Calculated properties

| Compound | Symmetry | System | Theory | Remark | Result | experiment |
|---|---|---|---|---|---|---|
| Mn4GaTl | Cmmm, No. 65 | - | optB88-vdW | - | density of states within about 0.2 eV of the Fermi level 1.059 states/eV per atom | - |
| CuPdSn6 | R-3, No. 148 | on the lattice of CuAuSn6 | r2SCAN meta-GGA | - | density of states within about 0.2 eV of the Fermi level 0.433 states/eV per atom | - |
| Ti3S2Te4 | P3m1, No. 156 | - | vdW-DF-cx | - | density of states within about 0.2 eV of the Fermi level 0.456 states/eV per atom | - |
| Sn2InN | R3m, No. 160 | - | SG4 | - | density of states within about 0.2 eV of the Fermi level 0.355 states/eV per atom; mean Fermi velocity 8.782 10⁵ m/s | - |
| SrCo2O3 | Cmmm, No. 65 | - | BEEF-vdW | - | density of states within about 0.2 eV of the Fermi level 0.900 states/eV per atom; spin polarisation near the Fermi level -70.89 % | - |
| Sn3Zn2Te5 | R-3m | - | DFT (PBEsol) | - | density of states within about 0.2 eV of the Fermi level 0.188 states/eV per atom | - |
| CuPt2AgAl4 | Pmmm, No. 47 | - | mBEEF | - | density of states within about 0.2 eV of the Fermi level 0.247 states/eV per atom | - |
| Hf2WS4Se2 | Cm | - | r2SCAN+D3(BJ) | - | density of states within about 0.2 eV of the Fermi level 0.417 states/eV per atom | - |
| CaFe2Si2 | I4/mmm, No. 139 | -3% uniaxial strain along [001] | SOGGA11 | - | density of states within about 0.2 eV of the Fermi level 0.919 states/eV per atom; largest spin moment on one atom 0.000 μB; energy relative to the unstrained cell 1.698 meV/atom; uniaxial stress, positive in tension -1.783 GPa | - |
| Zr6Ge2N | P-31m, No. 162 | +2% biaxial strain in the (11-20) plane, other dimensions held | HSE06 hybrid DFT | - | density of states within about 0.2 eV of the Fermi level 0.632 states/eV per atom; energy relative to the unstrained cell 12.36 meV/atom; mean in-plane stress, positive in tension 4.641 GPa | - |
| Ni2CuIn5 | Imm2, No. 44 | - | N12 | - | density of states within about 0.2 eV of the Fermi level 0.456 states/eV per atom | - |
| SrHg2InBi | C2/m, No. 12 | +2% biaxial strain in the (010) plane, other dimensions held | BEEF-vdW | doubtful | density of states within about 0.2 eV of the Fermi level 0.273 states/eV per atom | - |
| Co2VGeSi2 | P4/mmm, No. 123 | - | DFT-LDA | - | density of states within about 0.2 eV of the Fermi level 0.821 states/eV per atom; largest spin moment on one atom 0.000 μB | - |
| CeGa | Cmcm, No. 63 | +2% biaxial strain in the (001) plane, other dimensions held | DFT (PBEsol) | doubtful | density of states within about 0.2 eV of the Fermi level 4.211 states/eV per atom | - |
| Rh3PtCu4 | P2/m, No. 10 | - | HSE06 hybrid DFT | - | density of states within about 0.2 eV of the Fermi level 0.372 states/eV per atom | - |
| Nb2TiTa2C5 | R3m, No. 160 | - | rMS-RPBEl | doubtful | density of states within about 0.2 eV of the Fermi level 0.300 states/eV per atom | - |
| WC-type zirconium monotelluride | - | -1.5% uniaxial strain along [1-100] | HSE06 hybrid DFT | - | density of states within about 0.2 eV of the Fermi level 0.089 states/eV per atom | - |
| Pd2Si | P-62m | +1% biaxial strain in the (10-10) plane | HSE06 hybrid DFT | - | density of states within about 0.2 eV of the Fermi level 0.166 states/eV per atom; energy relative to the unstrained cell 1.434 meV/atom; mean in-plane stress, positive in tension 1.555 GPa | - |
| FeTe | P63/mmc | - | DFT (PBEsol) | - | density of states within about 0.2 eV of the Fermi level 0.847 states/eV per atom; mean Fermi velocity 3.476 10⁵ m/s; spin polarisation near the Fermi level -5.77 %; largest spin moment on one atom 1.455 μB | FeTe (P4/nmm): ordered moment = 2 μB (for Fe) |
| HfAu2 | I4/mmm, No. 139 | at 3 GPa | r2SCAN meta-GGA | - | density of states within about 0.2 eV of the Fermi level 0.474 states/eV per atom; mean Fermi velocity 3.252 10⁵ m/s | - |
| Ru3PtNiAl5 | P4mm, No. 99 | - | r2SCAN+rVV10 | - | density of states within about 0.2 eV of the Fermi level 0.380 states/eV per atom | - |
| InGeTe3 | P21/m, No. 11 | - | BEEF-vdW | - | density of states within about 0.2 eV of the Fermi level 0.353 states/eV per atom | - |
| VWAs2 | Pmc21 | - | PBEsol+SOC | - | density of states within about 0.2 eV of the Fermi level 0.632 states/eV per atom | - |
| Mg6LaSc | P4/mmm | - | WC | - | density of states within about 0.2 eV of the Fermi level 0.562 states/eV per atom | - |